{"formula": "calcite-type cadmium carbonate", "case": "(10-10) in-plane biaxial strain of -0.75%", "xc": "PBEsol", "effective mass of electrons [m_0]": 0.59}
{"formula": "w-boron nitride", "case": "(0001) in-plane biaxial strain of +1%", "xc": "GFN1-xTB (tight binding)", "E_strain [meV atom⁻¹]": 3.821, "average in-plane stress (σ_xx + σ_yy)/2 (tensile > 0) [GPa]": 10.16}